With DFT (r2SCAN), we obtain for the Cu-Pt-In compound Cu7PtIn in Imm2 an average DOS within approximately ±0.2 eV of the Fermi level of 0.304 states/eV per atom.

With AM05, we obtain for TiPt in P4/nmm (remark: doubtful: it includes the strain energy of another functional's geometry) an E_f of -0.8 eV per atom.

Calculations on the Fe-Pt-Pd compound Fe6PtPd in Fm-3m ([001] axis strained uniaxially by +1%) with DFT-PBEsol yield an average DOS within approximately ±0.2 eV of the Fermi level of 1.098 states/eV per atom, a spin polarisation of the electronic states near the Fermi level of -58.33 %, a maximum atom-resolved spin moment of 2.629 μ_B, an orbital magnetic moment μL of the most magnetic species of 0.072 μ_B, an elastic strain energy of 0.208 meV/atom and an axial stress under uniaxial loading (tensile positive) of 0.631 GPa.

Calculations on the Ta-Pt-Pb compound TaPt6Pb in Amm2 with DFT (r2SCAN) yield an average DOS within approximately ±0.4 eV of the Fermi level of 0.493 states/eV per atom.

Calculations on the Pd-Co-Ag-In compound Pd3Co2AgIn2 in R3m with DFT-PBEsol yield an average DOS within approximately ±0.2 eV of the Fermi level of 1.515 states/eV per atom, a spin polarisation of the electronic states near the Fermi level of -76.03 % and a maximum atom-resolved spin moment of 1.722 μ_B.

With PBEsol+D3(BJ), we obtain for C6H2B2Cl2Se4 in P-1 (at 2 GPa) an average electron effective mass of 1.31 m0.

With LDA (VWN), we obtain for ScNi2 in Fd-3m (at 2.5 GPa) an average DOS within approximately ±0.2 eV of the Fermi level of 0.708 states/eV per atom.

With hybrid DFT (HSE06), we obtain for Pb2Zr3O8 (lead zirconium oxide) in C2/m a theoretical lowest direct band-gap energy E_dir of 4.686 eV.

Calculations on TaW2S4Se2 in P3m1 ((0001) biaxial strain, ε = +0.75%) with rev-vdW-DF2 yield a V/N of 20 Å³/atom.

Calculations on the Zr-Pt-In-Ga compound Zr4PtIn2Ga in I4mm with hybrid DFT (HSE06) (remark: doubtful: it includes the strain energy of another functional's geometry) yield an E_f of -0.6 eV per atom.

Calculations on Mg6TiO8 in Fm-3m with hybrid DFT (HSE06) yield a length of lattice vector a of 8.418 Å, a ρ_calc of 3.581 g/cm³ and an average nearest-neighbour interatomic distance of 2.031 Å.

Calculations on NbMoTi4Si2C8 in Pm with r2SCAN+rVV10 yield an average DOS within approximately ±0.4 eV of the Fermi level of 0.335 states/eV per atom.

With r2SCAN+rVV10, we obtain for Pd2Se3 (palladium selenide) in R-3m (at 3 GPa) a length of lattice vector a of 3.678 Å, a c of 23.47 Å, a ρ_calc of 8.148 g/cm³, an average nearest-neighbour interatomic distance of 2.514 Å, a smallest first-neighbour distance of palladium of 2.480 Å and a largest Pd–ligand distance in the first coordination shell of 2.650 Å.

With DFT (r2SCAN), we obtain for Ag4CuAl3 in P2/m a K0 of 110 GPa.

With DFT (r2SCAN), we obtain for LaYFe2CGe2 in Cm (-0.5% uniaxial strain along [100]) a length of lattice vector a of 10.84 Å, a b-axis length of 4.034 Å, a c of 6.995 Å, a ρ_calc of 6.879 g/cm³, an average nearest-neighbour interatomic distance of 2.191 Å and a smallest first-neighbour distance of lanthanum of 2.726 Å.

With HISS, we obtain for the Pt-Cu compound PtCu6 in R-3 (same cell size and shape as NiCu6) a theoretical energy band gap of 0.0 eV.